DFT-PBEsol run on UPd2Ga [Pnma], Nb substituting for U, 12.5% Nb finished: density of states within about 0.4 eV of the Fermi level = 1.676 states/eV per atom, spin polarisation near the Fermi level = 63.42 %, net spin moment of the cell = 14.97 μB, largest spin moment on one atom = 1.958 μB